Q: What does r²SCAN give for Ni6Ge2As (P-62m, hexagonal)?
A: The volume per atom is 12 Å^3/atom.

Task: estimate the GGA-PBE result for HfAsH (P63/mmc, hexagonal).
Answer: volume per atom 14 Å^3/atom

Task: estimate the r²SCAN+rVV10 result for MgZn2As2 (P-3m1, trigonal).
Answer: volume per atom 19 Å^3/atom

Task: estimate the r²SCAN result for LiYCdAs2 (P3m1, trigonal).
Answer: volume per atom 22 Å^3/atom

Task: estimate the HSEsol result for K3AgS2 (P42/mcm).
Answer: volume per atom 31 Å^3/atom

Task: estimate the r²SCAN+rVV10 result for AgScVSe4 (Imma, orthorhombic).
Answer: volume per atom 23 Å^3/atom

Q: What does r²SCAN+rVV10 give for Tl5InTe3 (P31m, trigonal)?
A: The volume per atom is 34 Å^3/atom.

Q: What does r²SCAN give for Nb2Mo2O11 (C2, monoclinic)?
A: The volume per atom is 16 Å^3/atom.